First-principles data

We ran transition-state theory on HSE06-D3(BJ)//r2SCAN+rVV10 on the etch step (*O)3SiCl + HCl(g) → (*O)2SiCl2 + *OH (HCl breaking the Si-O back bond) on amorphous SiO2 with 4.1 OH per nm² (at the Si that starts bonded to O at 1.61, O at 1.62, O at 1.64 and Cl at 2.04 Å, whose 1.64 Å bond breaks, 1.45 nm² cell) (remark: r2SCAN+rVV10 missed its lab check on barriers; one patch of a glass that a learned potential made; one site of one small amorphous model; the reference surface relaxed to a lower form; the surface is metastable, as it has a lower form) and found that its log base 10 of the number of barrier crossings per second per open site from the gas at 25 °C and 1 Torr is -13.9, its log base 10 of the number of barrier crossings per second per open site from the gas at 250 °C and 1 Torr is -7.1, its log base 10 of the number of barrier crossings per second per open site from the gas at 600 °C and 1 Torr is -3.3, its base-10 logarithm of the first-order rate constant in s⁻¹ for reaction of the adsorbed reactant at 25 °C is -11.3, its base-10 logarithm of the first-order rate constant in s⁻¹ for reaction of the adsorbed reactant at 250 °C is -1.4 and its base-10 logarithm of the first-order rate constant in s⁻¹ for reaction of the adsorbed reactant at 600 °C is 3.8.